Formula; Space group; Functional; Modulus of rigidity [GPa]; Elastic modulus [GPa]; Transverse contraction ratio; Calculated density [g/cm^3]; Bulk modulus of elasticity [GPa]; Universal anisotropy
tetragonal BaPtN (barium platinum nitride); P4_2/mmc; r²SCAN; 43.4; 114; 0.31; 9.14; 95.8; 1.5
cubic intermetallic LaY7; Fm-3m; r²SCAN; 21.9; 54.5; 0.24; 4.64; 35.5; 1.3
tetragonal SrIr2GaSi (strontium iridium gallium silicide); P4/nmm; r²SCAN; 62.5; 164; 0.31; 10.5; 146; 0.09
monoclinic Au2BaGeSe2S2; C2; r2SCAN+rVV10; 11.8; 31.9; 0.35; 6.58; 33.8; 1.7
PdAg; C2/m; r²SCAN; 46.5; 126; 0.35; 11.1; 140; 1.1
orthorhombic Ti3Nb2MoB4 (titanium niobium molybdenum boride); Amm2; r²SCAN; 168; 404; 0.20; 6.57; 227; 0.06
tetragonal Pb2InI5 (lead indium iodide); I4/mcm; r2SCAN+rVV10; 10.3; 26.5; 0.29; 6.53; 20.7; 0.43
triclinic Bi2SrB4O10; P-1; r²SCAN; 34.4; 86.4; 0.26; 5.61; 52.1; 2.3